Formula	System	Theory	Remark	Result
bare (10$\bar{1}$0) surface of AlN	ordered monolayer of the thiol C6H5F9S (R-SH → RS* + H*, R = 1H,1H,2H,2H-perfluorohexyl, H* on a surface anion)	BEEF-vdW on rev-vdW-DF2 geometries	this kind of calculation missed its lab check	grafting density giving the lowest per-molecule energy (of 2.16, 2.59 and 3.24) 3.24 molecules/nm²
model of the nitrided Si(001)–SiO$_2$ interface	Si atom (bonded to 1 N at 1.63 Å, 1 O at 1.66 Å and 2 Si at 2.36 Å; bonded to the added N; 1.2 Å into the Si from the interface) at a regular Si-Si bond with added N (charge 0; spin moment 1 μB; 1.2 Å into the Si from the interface) in a stack	hybrid DFT (HSE06)	one small model of the interface	ground-state IAO charge of Si 0.96 e
oxidative attack of H$_2$SO$_5$ on the Ge–Si bond of the GeH(OH)$_2$–SiH$_3$ cluster model of SiGe in water	3 additional explicit water molecules, 1 M preassociated etchant, stepwise oxidation	ωB97M-V/SMD//B3LYP-D4	this method missed its lab check; ωB97M-V's barriers for Ge and SiGe are far above those from measured etch rates	in vacuo electronic energy contribution to the free energy of activation at 25 °C -13.3 kJ mol⁻¹; solvation part of ΔG$_{act}$ (continuum model, T = 25 °C) 34.9 kJ mol⁻¹; zero-point energy contribution to the Gibbs free energy of activation at 25 °C -0.5 kJ mol⁻¹; thermal enthalpy contribution to the Gibbs free energy of activation at 25 °C -2.3 kJ mol⁻¹; entropic contribution (−TΔS‡) to the Gibbs free energy of activation at 25 °C 58.7 kJ mol⁻¹
*Ta(CH$_3$O)$_5$(NH$_2$) → *Ta(CH$_3$OH)(CH$_3$O)$_4$(NH) on ε-TaN(10$\bar{1}$1) (N-terminated)	-	harmonic transition-state theory on optB88-vdW//rev-vdW-DF2	the same calculation in rev-vdW-DF2 missed its lab check on barriers; the barrier may be far too high, as the path may not begin at the reactant's lowest pose; only an estimate, as no saddle converged	log10(k$_f$/s⁻¹) at 200 °C 6.4; log10(k$_f$/s⁻¹) at 300 °C 7.9; log10(k$_f$/s⁻¹) at 400 °C 8.9; decadic logarithm of the backward rate coefficient in s⁻¹ at 300 °C 7.5